Calculated properties

compound, space group, system, functional, remark, result, experiment
Cu2LiTlBr4, "I222, no. 23", -, vdW-DF-C09, -, volume 25.9 Å³ per atom, -
HgCdS2, "Pmc2_1, no. 26", constrained to the MgHgS2 lattice, DFT-HSE06, -, calculated band gap 1.40 eV, -
Al2La2Y, "Cmmm, no. 65", -, mBEEF, -, formation energy -0.30 eV per atom, -
KSnH, P21/m, -, PBEsol+SOC, -, lowest optical phonon at the zone centre (negative if imaginary) 71.76 cm⁻¹, -
carobbiite (KF), -, (111) in-plane biaxial strain of -0.8%, DFT-HSE06, -, lattice constant a 5.361 Å; density 2.505 g/cm³; mean distance to the nearest neighbour 2.681 Å; shortest distance from F to its first shell of neighbours 2.681 Å; longest distance from F to its first shell of neighbours 2.681 Å; strain normal to the (111) plane 0.685 %, "unstrained KF (Fm-3m): density 2.505 g/cm³; unstrained KF (NaCl type, Fm-3m): a = 5.31 Å (derived from density with Avogadro number 6.2e23, from measured density)"
InTi5, "P4/mmm, no. 123", -, DFT-PBEsol, -, volume 17.3 Å³ per atom, -
Zn3Ag3PdCo2Sc3, "Imm2, no. 44", -, PET-OMat-S (machine-learned potential), -, volume 16.2 Å³ per atom, -
Ag10PtAu, Fmmm, -, DFT-PBEsol, without LO-TO splitting, highest zone-center phonon frequency 179 cm⁻¹, -